[LDA (VWN)] orthorhombic MoAlB4 (Immm): calculated bandgap = 0.00 eV
[DFT (r2SCAN)] orthorhombic TaAlB (Cmcm): calculated bandgap = 0.00 eV
[PBEsol+SOC] tetragonal MoRu5Si4 (P4/mmm): calculated bandgap = 0.00 eV
[SCAN+rVV10] Ge5Se4Te (Immm): calculated bandgap = 0.00 eV
[HISS+SOC] monoclinic AgSbO3 (C2/m): calculated bandgap = 2.86 eV [expt.: AgSbO3 (phase not stated): band gap 2.58 eV]
[HISS] CdGa2Se4 (P-42m), on the lattice of ZnGa2Se4: calculated bandgap = 2.64 eV [expt.: unstrained CdGa2Se4 (I-4): band gap 2.43 eV (single crystal, photoelectric measurements)]
[DFT-PBEsol] orthorhombic Au3SnSb2 (Fmmm): calculated bandgap = 0.00 eV
[DFT (r2SCAN)] rhombohedral Sc2Al3Ge (R-3m): calculated bandgap = 0.00 eV
[r²SCAN+rVV10] orthorhombic Si (Pbam): calculated bandgap = 1.10 eV [expt.: Si (Fd-3m): band gap 1.17 eV (indirect)]
[hybrid DFT (HSE06)] orthorhombic NbCuNi6 (Cmmm), at a pressure of 8 GPa: calculated bandgap = 0.00 eV
[hybrid DFT (HSE06)] monoclinic Ge3SSeTe (Cm): calculated bandgap = 0.66 eV
[HSEsol] trigonal K6O2S (P-31m): calculated bandgap = 2.02 eV